Calculated properties

At the r²SCAN level, Cr$_6$B (P4$_2$/nmc) shows a calculated band gap of 0.0 eV.
At the HSE level, GeV$_2$O$_4$ (Fd-3m) shows a calculated band gap of 2.0 eV.
According to DD-r2SCANH with spin-orbit coupling, BiHg$_3$Se$_4$I (P6$_3$mc) has a calculated band gap of 1.9 eV.
According to r²SCAN, LaSc$_2$N$_3$ (Immm) has a calculated band gap of 0.3 eV.